First-principles data

thermal ALD of NiSi2 on Si-terminated NiSi2(111) from Ni(iPr-dad)2, then SiCl4, then H2 (doses: 10 Pa for 2 s then 100 Pa for 10 s then 100 Pa for 10 s, with 5 s purges, iPr-dad: 1,4-diisopropyl-1,4-diazabutadiene) was studied in a mean-field microkinetic model on rev-vdW-DF2 (worse than guessing on published processes) (remark: this model missed its lab check; growth from the precursor alone may be false; the model has no sink for the precursor's carbon, so any that stays limits growth; no growth of NiSi2, with solid Si3N4 favoured; that may be false, as this functional puts deposition too far uphill), where its net growth per cycle of nickel at a deposition temperature of 100 °C equals 0.00 atoms/nm² and its net growth per cycle of silicon at a deposition temperature of 100 °C equals 0.00 atoms/nm².